Computed values

r2SCAN+rVV10 gives cubic ZnSe (110) on top of spinel ZnAl2S4 (110) a work of separation (WoS) of 0.489 J m-2, a shortest nearest-neighbor distance across the interface of 2.32 Å and an interface dipole of 0.0828 eV.
r2SCAN+rVV10 with HSE06 band edges predicts that cubic GaAs (100) grown on orthorhombic LaYO3 (100) has a valence band offset Ev(GaAs) − Ev(LaYO3) of 3.05 eV and a conduction band offset Ec(GaAs) − Ec(LaYO3) of -2.00 eV.
DFT-r2SCAN gives amorphous Al2Zr2O7 on a 4H-SiC substrate (remark: a learned potential made the glass) an insulator density of 4.21 g/cm3 and an electronic dielectric constant of the gate insulator of 3.60.
r2SCAN+rVV10 gives cubic NaBr (100) on top of orthorhombic KAuO2 (010) a work of separation (WoS) of 0.172 J m-2, a shortest nearest-neighbor distance across the interface of 3.41 Å and an interface dipole of 0.309 eV.
DFT-r2SCAN gives AlScY2O6 in P4_2, #77 a calculated band-gap energy of 5.08 eV.
r2SCAN+rVV10 gives P42/mnm MgF2(100) on Fm-3m ZrO2(110), fit 3 a work of separation (WoS) of 1.23 J m-2, a shortest nearest-neighbor distance across the interface of 1.93 Å and an interface dipole of 1.78 eV.
DFT-r2SCAN gives OsWTi5B6 in C2/m, #12 a K0 of 255 GPa.
r2SCAN+rVV10 with HSE06 band edges predicts that SnSe (100) (Pnma) grown on orthorhombic CsS (011) has a valence band offset Ev(SnSe) − Ev(CsS) of -0.281 eV and a conduction band offset Ec(SnSe) − Ec(CsS) of -2.00 eV.
r2SCAN+rVV10 predicts that the polar orthorhombic hafnia-structured ZrO2 (210)/AgMg (110) interface (remark: this method failed a lab check: a work of adhesion's change between two substrates) has an interfacial cleavage energy of 1.37 J m-2, a work of adhesion (capped at twice the metal surface energy) of 1.37 J m-2 and a contact angle θ of 75.0 °.
DFT-r2SCAN predicts that Sn3GaNb5 in P6_3/mcm, #193 has a theoretical density of 8.81 g/cm3, an energy above the convex hull of competing phases of 16 meV atom⁻¹, an atomisation energy per atom of 5.23 eV per atom and a DOS at EF of 0.35 per eV per atom.
DFT-r2SCAN gives Sc2Sr3O6 in I4/mmm, #139 a calculated minimum direct energy gap of 3.03 eV.
HSE06 + spin-orbit coupling predicts that In0.1875Ga0.8125P/ZnS0.25Se0.75, strained to In0.125Ga0.875P (110) has a valence band offset Ev(In0.1875Ga0.8125P) − Ev(ZnS0.25Se0.75) of 0.508 eV, a calculated energy gap of In0.1875Ga0.8125P of 2.13 eV and a calculated energy gap of ZnS0.25Se0.75 of 2.52 eV.
DFT-r2SCAN gives CoTa8Si3 in P422, #89 (remark: the magnetic order is undecided) a maximum atomic magnetic moment μ_max of 0.58 Bohr magnetons, a saturation magnetic polarisation Js of 0.00 T, an abs(P(EF)) of 0.00 % and an energy gain of the FM state over the most stable alternative spin configuration of -3 meV per magnetic atom.
r2SCAN+rVV10 predicts that monoclinic Ga2O3 (100) on top of orthorhombic PbZrO3 (001) has a work of separation (WoS) of 1.68 J m-2, a shortest nearest-neighbor distance across the interface of 1.96 Å and an interface dipole of 1.17 eV.
r2SCAN+rVV10 with HSE06 band edges gives P-6m2 InSe(0001) on I41/amd LuVO4(100) a valence band offset Ev(InSe) − Ev(LuVO4) of 3.07 eV and a conduction band offset Ec(InSe) − Ec(LuVO4) of -0.249 eV.
DFT-r2SCAN gives Ga3Zr in I4/mmm, #139 a first-step mass gain due to Al uptake of 4.5 %.
r2SCAN, for its lowest face predicts that Zn2Be2Ni3 in I4/mmm, #139 has a surface energy of 1.04 J m-2 and a work function Φ of 4.29 eV.
r2SCAN+rVV10 with HSE06 band edges predicts that monoclinic Y2MoO6 (100) grown on tetragonal Cu2CdSnS4 (001) has a valence band offset Ev(Y2MoO6) − Ev(Cu2CdSnS4) of -1.57 eV and a conduction band offset Ec(Y2MoO6) − Ec(Cu2CdSnS4) of 0.687 eV.
r2SCAN+rVV10 with HSE06 band edges predicts that Fm-3m Au(111) on P-3m1 BaMg2Sb2(0001) (remark: this method failed a lab check: a barrier's change between two metals on one substrate) has an electron barrier height of 0.520 eV and a hole barrier height of 0.646 eV.
DFT-r2SCAN gives Al5Ni3Ta3Hf in Cm, #8 a r2SCAN-calculated adhesion work of the interface with (0001) sapphire of 2.31 J m-2.
r2SCAN+rVV10 gives monoclinic Cu2SiSe3 (010) on top of tetragonal HgCdTe2 (100) [zincblende (110)] a work of separation (WoS) of 0.290 J m-2, a shortest nearest-neighbor distance across the interface of 2.66 Å and an interface dipole of 0.764 eV.
DFT-r2SCAN gives TaTiC in P-3m1, #164 a theoretical density of 9.87 g/cm3, an energy above the convex hull of competing phases of 26 meV atom⁻¹, an atomisation energy per atom of 7.46 eV per atom and a DOS at EF of 0.52 per eV per atom.
r2SCAN+rVV10 with HSE06 band edges predicts that cubic Gd2O3 (110) grown on cubic AlP (110) (remark: 4f levels left out) has a valence band offset Ev(Gd2O3) − Ev(AlP) of -2.59 eV and a conduction band offset Ec(Gd2O3) − Ec(AlP) of 0.534 eV.
derived from HSE06 and from an estimate of the branch point (r2SCAN+rVV10) gives Cd9O2S7 in P-4m2 a shifted charge neutrality level (CNL) relative to the CBM of 0.81 eV.